DFT results

pair of neutral Ne and Cs atoms in vacuum, lowest electronic state found, classical scattering by the repulsive part of the potential, by centre-of-mass energy
functional: scalar-relativistic LDA
remark: not checked against measurements; the basis may hold a barely bound electron too tightly
momentum-transfer cross section (at 3000 eV): 0.495 Å²

Se_Mo point defect in 1L Janus MoSSe (2H), free-standing
functional: r²SCAN+rVV10
remark: not checked against measurements
formation energy when neutral (from solid Se and bcc Mo): 5.90 eV

amorphous Si3N4 with surface densities of 4.3 NH2 and 4.3 NH per nm², reaction N-H* + HfCl4 → N-HfCl3* + HCl at a full inhibitor layer of HCOOH (bound by HCOOH + NH2* → CHO2* + NH3; 4.3 per nm²), 1.16 nm² cell, gas at 10 Pa
functional: transition-state theory on HSE06-D3(BJ)//r²SCAN+rVV10
remark: not checked against measurements; its edge-sharing tetrahedra may be unusually reactive; one patch of a glass that a learned potential made; the slab has a lower form; with estimated vibrations
Arrhenius activation energy of the reaction from the adsorbed state (250 °C): 1.74 eV
log10 of the rate constant of the reaction from the adsorbed state in s⁻¹ (250 °C): -3.6
log10 of the reaction probability per collision (250 °C): -4.5

bare Co(0001), surface Co atom (bonded to 9 Co, and to Mo of the adsorbate; 0.1 Å below the adsorbate-free surface's top heavy atom) beside reacted MoOCl4 (split into Cl2MoO (on Co) and 2 × Cl (on Co)), coverage 1.19 per nm²
functional: PBEsol ΔSCF on r²SCAN+rVV10 geometries
remark: its lab check passed, but had no case like this; other products may be lower; about the mean of a spin-split line
core-level Co 2p3/2 binding-energy shift (relative to the substrate's own line): 0.31 eV

extra copper atom in amorphous SiOₓ where x = 1.75, charge 0, mean over cells
functional: DD-PBE0 on r²SCAN geometries
remark: not checked against measurements; the glass is a bond-switching model
barrier to migrate 10 Å from its lowest site: 0.62 eV

reaction MoH(Cp)* → MoH* + (Cp)* on Si-terminated Mo3Si(110)
functional: harmonic transition-state theory on optB88-vdW//rev-vdW-DF2
remark: the same calculation in rev-vdW-DF2 missed its lab check on barriers
log10 of the forward rate constant in s⁻¹ (200 °C): -10.6
log10 of the forward rate constant in s⁻¹ (300 °C): -6.4
log10 of the forward rate constant in s⁻¹ (400 °C): -3.4
log10 of the backward rate constant in s⁻¹ (300 °C, per site at unit coverages): 9.6

the gas-phase reaction Al(CH3CH(CH2)CH3)2(CH3O) → Al(CH3CH(CH2)CH3)(CH3O)(CH3) + CH3CHCH2
functional: CCSD(T)//PBE0-D3(BJ)
remark: the same calculation in ωB97M-V missed its lab check on main-group barriers
activation enthalpy at 298 K (one step): 164.4 kJ/mol

zircon-type HfSiO4, tungsten at an interstitial site
functional: HSE06
remark: a lower state may be missing; spin-orbit coupling matters here, and is left out; less sure for a partly filled d or f shell; a charge may not be stable; the host's gap may be too narrow; this method missed its lab check
transition level above valence band (+1/0): 5.26 eV
transition level below conduction band (+1/0): 1.95 eV
transition level above valence band (0/-1): 5.36 eV
transition level below conduction band (0/-1): 1.85 eV
transition level above valence band (-1/-2): 5.53 eV
transition level below conduction band (-1/-2): 1.69 eV

a-In-Ga-O (cation ratio In:Ga = 1:1), O atom (bonded to 3 In and 1 Ga; 3.10 Å from the defect) at interstitial H (charge -1; as a hydroxyl; nearest metals In at 2.4 Å, In at 2.5 Å, Ga at 2.8 Å, In at 2.9 Å and In at 3.0 Å)
functional: HSE06 on r²SCAN geometries
remark: such values missed their lab check; a learned potential made the glass; it may ionize in a larger cell; metals trap two of the electrons, and in HSE06 such forms are almost never as stable as charge +1; includes a lasting rearrangement of the glass
quadrupole coupling C_Q of ¹⁷O: 2.33 MHz

cubic CdTe (#216), ISF lying in the (111) plane, with 10×10²⁰ free holes per cm³
functional: HSE06 on r²SCAN geometries
remark: not checked against measurements; the cell has little or no gap
fault energy: 10.0 mJ/m²

Ni(NH2OH)(H2O)5²⁺ (aq), octahedral, triplet, ligand bound by 1 amine N, protonated at O on N; ligand, in any protonation state: hydroxylamine
functional: ωB97M-V/SMD//B3LYP-D4 with no outer waters
HOMO energy: -10.611 eV
LUMO energy (may be a diffuse state): 0.433 eV
continuum solvation energy: -885.2 kJ/mol
dipole moment (about the center of mass): 4.43 D

TiAl (P4/mmm), free-standing 0.6 nm diameter [110] nanowire, indices of the four-atom cell, 5 atoms per repeat, as Al3Ti2
functional: PBEsol on rescaled r²SCAN geometries
largest atomic magnetic moment: 0.59 μB
lowest atomic magnetic moment (negative if opposed to the largest): -0.01 μB
net sum of the atomic magnetic moments (per 5-atom cell): 0.81 μB

gas-phase electron-impact dissociative ionization e + SiH2(NSi2H6) → SiH(NSi2H6)⁺ + H + 2e
functional: B2GP-PLYP-D3(BJ)//ωB97X-D3(BJ)
remark: not checked against measurements
thermochemical threshold energy at 0 K: 10.30 eV

wurtzite-type AlN with indium substituted on 8.33% of the cation sites, (0001) film at -1% biaxial strain, one quasi-random Al44In4N48 cell, single domain
functional: LDA
remark: not checked against measurements
elastic constant C11: 393 GPa
elastic constant C12: 155 GPa
elastic constant C13: 113 GPa
elastic constant C33: 391 GPa
elastic constant C44: 103 GPa

RuAl (Pm-3m), step along [1-10] on the (110) surface, unreconstructed, one layer high, from the vicinal (4 4 -1) surface with terraces 11.9 Å wide, lowest-energy edge termination in PBEsol at midway chemical potentials, whose least coordinated atom is Al with 7 neighbours, with 0.5 more Al atoms per period than the crystal and its terraces would have, for the Ru atom with 9 neighbours within 3.09 Å
functional: PBEsol
outward displacement from the bulk site (normal to the vicinal surface): -0.06 Å
mean change in its bond lengths from the bulk: -0.7 %
centre of its occupied d states (relative to the Fermi level): -1.80 eV

ZrCp(NMe2)3 adsorbed on a free monolayer of h-BN, coverage 0.74 per nm², intact
functional: r²SCAN+rVV10
deformation energy of the surface: 0.01 eV
deformation energy of the adsorbate: 0.09 eV
interaction energy of the deformed adsorbate and surface: -0.77 eV
nonlocal dispersion term of the adsorption energy: -0.54 eV

water attack on SiCl2(OH)-Cl with Si–Cl bond rupture in aqueous media, 3 further explicit waters, in pure water, associative path
functional: LC-ωPBE-D3(BJ)/SMD//B3LYP-D4
remark: this method missed its lab check; in ωB97M-V/SMD it lies below a neighboring minimum, so is no barrier from that side
Gibbs energy of the second transition state relative to the separated reactants (H transfer, 25 °C): 16.6 kJ/mol

bare rutile TiO2(110), ordered monolayer of the thiol C18H38S (R-SH → RS* + H*, R = octadecyl, H* on a surface anion)
functional: BEEF-vdW on rev-vdW-DF2 geometries
remark: this kind of calculation missed its lab check; sensitive to the slab's thickness; at one density or more, not every molecule is bonded to the surface; at one density or more, protons moved, so the layer isn't quite the equation's product
packing density with the lowest energy per molecule (out of 2.61, 3.49 and 5.23): 2.61 molecules/nm²

HfF4(100), reaction Hf(NMe2)3* + F* + HNMe2(g) → Hf(NMe2)4* + HF(g) at a top Hf atom (originally bonded to 6 F), 1.52 nm² cell
functional: HSE06-D3(BJ)//r²SCAN+rVV10
remark: not checked against measurements; a state may be metastable
reaction energy of the ligand's uptake: 0.63 eV

elementary step RuHCl(CO)3* + * → RuCl(CO)3* + H* on Ru(0001)
functional: harmonic transition-state theory on optB88-vdW//rev-vdW-DF2
remark: the same calculation in rev-vdW-DF2 missed its lab check on barriers
log10 of the backward rate constant in s⁻¹ (300 °C, per site at unit coverages): 6.8

gas-phase abstraction reaction of GeH4 with OH to give GeH3 and H2O
functional: ωB97X-D3(BJ)
O-H distance (new bond in the second product): 0.96 Å
O-H Mayer bond order (new bond in the second product): 1.00
Hirshfeld charge on the O in the second product: -0.33 e

4H-SiC, carbon–nitrogen complex (C_i–N_i), 4H polytype, charge 0, spin 1/2, about C1 symmetry, nucleus: Si with 4 C at 1.84 to 1.89 Å, 2.75 Å from the atom with the most spin
functional: HSE06
remark: this charge is never the stable one
net spin on the atom (in its Voronoi cell): 0.038 electrons
net s spin on the atom (in its PAW sphere): 0.011 electrons
net p spin on the atom (in its PAW sphere): 0.019 electrons
net d spin on the atom (in its PAW sphere): 0.003 electrons

hydrogen-terminated silicon (100) in the 2×1 reconstruction (one H at each end of every dimer), one impact of a neutral 25 eV Ar atom, incident along the normal, on a line that passes 0.35 Å from H 1.4 Å above the top and 0.28 Å from Si at the top, slab at 0 K, depths below the host's highest atom, negative above it
functional: r²SCAN molecular dynamics
remark: one trajectory, not a mean
kinetic energy of the slab (at 1.2 fs): 0.00 eV
kinetic energy of the slab (at 7.1 fs): 0.00 eV
kinetic energy of the slab (at 13.1 fs): 0.09 eV
kinetic energy of the slab (at 19.6 fs): 2.01 eV
kinetic energy of the slab (at 26 fs): 3.03 eV
kinetic energy of the slab (at 33.2 fs): 6.92 eV

gaseous ReBr4, name: rhenium tetrabromide
functional: binary-encounter-Bethe (BEB) theory on Hartree-Fock orbitals with an ωB97M-V threshold
remark: not checked against measurements; Hartree-Fock's electronic state may differ from DFT's
total electron-impact ionization cross section at 70 eV: 19.1 Å²
total electron-impact ionization cross section at 100 eV: 18.1 Å²
total electron-impact ionization cross section at 200 eV: 13.8 Å²
total electron-impact ionization cross section at 500 eV: 7.89 Å²
total electron-impact ionization cross section at 1000 eV: 4.73 Å²

an isolated pair of neutral He and Pt atoms, lowest electronic state found, positive if the Pt end is positive
functional: scalar-relativistic r²SCAN
dipole moment (0.35 Å apart): 0.87 D
dipole moment (0.4 Å apart): 1.00 D
dipole moment (0.45 Å apart): 1.10 D
dipole moment (0.5 Å apart): 1.18 D
dipole moment (0.6 Å apart): 1.27 D
dipole moment (0.7 Å apart): 1.26 D

clean (100) surface of TiN, reaction OctSH → C8H17S* + H* (by S-H scission, with the H going to the surface's N; OctSH = 1-octanethiol), 1.78 nm² cell
functional: r²SCAN+rVV10
remark: not checked against measurements
reaction energy (from the separated reactants to the adsorbed products): -1.60 eV

the gas-phase dissociative electron attachment e⁻ + MgCl(NEt2) → MgCl⁻ + NEt2
functional: B2GP-PLYP-D3(BJ)//ωB97X-D3(BJ)
remark: not checked against measurements
thermochemical threshold energy at 0 K: 1.53 eV

H3PO4-mediated Si–O bond scission in aqueous Si(OH)3-OTi(OH)3 (a molecular model of titanium silicate), 3 further explicit waters, etchant at 1 mol/L, associative path
functional: ωB97M-V/C-PCM//B3LYP-D4
remark: this method missed its lab check; includes the metal's uptake of water; the metal may hold too few waters; forms with a further bridge, which can be much lower, were left out
Gibbs energy of the reactant complex relative to the separated reactants (25 °C): 22.6 kJ/mol
Gibbs energy of the first transition state relative to the separated reactants (Si-O forms, 25 °C): 75.9 kJ/mol
Gibbs energy of the first intermediate relative to the separated reactants (adduct, 25 °C): 51.3 kJ/mol
Gibbs energy of the second transition state relative to the separated reactants (H transfer, 25 °C): 78.4 kJ/mol
Gibbs energy of the second intermediate relative to the separated reactants (adduct, 25 °C): 47.1 kJ/mol
Gibbs energy of the third transition state relative to the separated reactants (Si-O breaks and H transfer, 25 °C): 69.8 kJ/mol

otherwise clean Ge(001)-2×1, strained by −1.5% in its plane, reaction SiH2* → SiH* + H* (decomposition of an adsorbed fragment; the group's H moves to a surface Ge atom that is two bonds from its site) bridging the two atoms of one dimer (Ge and Ge), 2.48 nm² cell
functional: r²SCAN+rVV10
H-Ge distance at the transition state (a bond that the reaction forms): 1.73 Å
Si-H distance at the transition state (a bond that the reaction breaks): 2.10 Å
lower bound on the transition state's imaginary frequency: 817 cm-1

orthorhombic Re2P (#62), r2SCAN structure, axes b < a < c
functional: PBEsol
ballistic conductance per area (across the (001) plane): 0.608 ×10¹⁵ S/m²
ballistic conductance per area (across the (100) plane): 0.522 ×10¹⁵ S/m²
ballistic conductance per area (across the (010) plane): 0.578 ×10¹⁵ S/m²
ballistic conductance per area (across the (110) plane): 0.550 ×10¹⁵ S/m²
ballistic conductance per area (across the (101) plane): 0.554 ×10¹⁵ S/m²
ballistic conductance per area (across the (011) plane): 0.594 ×10¹⁵ S/m²

Ge0.875Sn0.125(001)-(2×1) at the Ge in-plane lattice parameter (ε = −1.9%), otherwise clean, reaction Cl* + H* → HCl(g) (recombinative desorption) at the two atoms of one dimer (Ge-Cl and Ge-H), 2.56 nm² cell
functional: transition-state theory on r²SCAN+rVV10
remark: this method missed its lab check on barriers; one random arrangement of the alloy; the products lie above the transition state
log10 of the rate constant of crossing the barrier in s⁻¹ (300 °C): -0.7
log10 of the rate constant of crossing the barrier in s⁻¹ (400 °C): 1.4
log10 of the rate constant of crossing the barrier in s⁻¹ (500 °C): 2.9

reaction Ni(CH2CHCH2)* → Ni* + CH2CHCH2* on Ni-terminated δ-Ni2Si(100) (axes b < a < c)
functional: optB88-vdW//rev-vdW-DF2
remark: this method puts whole depositions too far uphill
reaction energy (each species adsorbed separately): -0.09 eV